Crystal, Space group, System, Theory, Remark, E_vac − E_VBM [eV], measured
MgPbO2, P4mm, "sheet, 1 layer", PBE+D3(BJ), doubtful, 4.31, -
Al2CTe (11-20) surface, "R3m, No. 160", d_slab = 12.7 Å, PBE+D3(BJ), -, 4.45, -
AlBN2 (11-20) surface, "R3m, No. 160", d_slab = 7.2 Å, DFT-PBEsol, -, 4.90, -
corundum-type In2O3, R-3c, "(0001) surface, 7.2 Å film", DFT-PBEsol, -, 6.77, In2O3 (Ia-3): ionisation energy = 8.15 eV
Hf3ZrS8, C2/m, "sheet, 1 layer", PBE+D3(BJ), -, 6.36, -
Ca2SnO4 (010) surface, "Pbam, No. 55", d_slab = 14.5 Å, DFT-PBEsol, -, 5.11, -
KO3Cl, -, "(010) film, thickness ~11 Å, S replacing the outermost O atoms", PBEsol+D3(BJ), -, 6.31, -
Si2GeSn (11-20) surface, "R3m, No. 160", "slab thickness 4.1 Å, H-passivated", DFT-PBEsol, -, 4.98, -